DFT results

PBEsol predicts that diffusion of the pair of substitutional Cu and a vacancy on Ta sites along the (10-13) twin boundary in WC-type TaN (remark: not checked against measurements; not relaxed in its magnetic state) has a lowest activation energy for migration along the boundary minus that in the bulk of -0.76 eV and a migration barrier in the easiest direction minus the bulk's, plus the segregation energy of -3.98 eV.